First-principles data

1. hydroxylated α-cristobalite SiO₂(101) with 4.9 single silanols per nm², reaction O-H* + VCp2 → O-V(C5H5)* + CpH (first ligand exchange), A = 1.63 nm² per surface cell: r2SCAN+rVV10 R(H-C) in the transition-state geometry, new bond 1.39 Å, R(V-O) in the transition-state geometry, new bond 2.08 Å, d(O–H) at the TS (bond cleaved) 1.24 Å, TS bond length r(V–C), shortest of 5 bonds broken in the reaction 2.30 Å, TS bond length r(V–C), longest of 5 bonds broken in the reaction 2.96 Å, lower bound on the TS imaginary frequency 1166 cm-1
2. hydroxylated hexagonal La₂O₃(0001) at a coverage of 10.0 OH per nm², reaction O-H* + O-La(iPrCp)2* → (O)2La(iPrCp)* + iPrCpH (later ligand exchange; following O-H* + La(iPrCp)3 → O-La(iPrCp)2* + iPrCpH; the grafted La is bonded to one O and two OH of the surface), A = 1.20 nm² per surface cell: r2SCAN+rVV10 R(H-C) in the transition-state geometry, new bond 1.23 Å, d(O–H) at the TS (bond cleaved) 1.50 Å, TS bond length r(La–C), shortest of 5 bonds broken in the reaction 3.16 Å, TS bond length r(La–C), longest of 5 bonds broken in the reaction 3.59 Å, lower bound on the TS imaginary frequency 360 cm-1
3. Si(111), with one OH on each top Si atom, reaction O-H* + InMe3 → O-InMe2* + CH4 (first ligand exchange), in-plane supercell area of 1.15 nm²: r2SCAN+rVV10 saddle-point distance R(H···C) of the bond formed in the reaction 1.49 Å, saddle-point distance R(In···O) of the bond formed in the reaction 2.28 Å, TS bond length of the scissile O-H bond 1.16 Å, TS bond length of the scissile In-C bond 2.42 Å, TS imaginary frequency (lower bound) 992 cm-1
4. β-Si3N4(0001) with 6.0 NH2 and 6.0 NH per nm², reaction N-H* + ZnMe2 → N-ZnMe* + CH4 (first ligand exchange), 1.50 nm² cell: r2SCAN+rVV10 saddle-point distance R(H···C) of the bond formed in the reaction 1.44 Å, saddle-point distance R(Zn···N) of the bond formed in the reaction 2.18 Å, TS bond length of the scissile N-H bond 1.34 Å, TS bond length of the scissile Zn-C bond 2.25 Å, TS imaginary frequency (lower bound) 1387 cm-1